Simulation summary

Compound & Symmetry & System & Method & Remark & Density of states within about 0.4 eV of the Fermi energy [states/eV per atom] \\
\hline
Al$_2$Th$_3$ & No. 127 & neutral Th$_{\mathrm{i}}$, simulation box of 30 atoms & r²SCAN & - & 0.965 \\
VCuO4 & Imma & - & LDA & doubtful: the average over energy may be far from the value at the Fermi level itself, and can even change the other way & 0.291 \\
MoRe₃S₄Te₄ & No. 160 & neutral antisite S on the Re sublattice, 48 atoms per supercell & PBE & - & 0.308 \\
SnSi$_2$CGe$_2$ & No. 1 & Bi$_{\mathrm{Sn}}$ (next to 2 C and 2 Ge), 1/6 substitution & PBEsol & - & 0.163 \\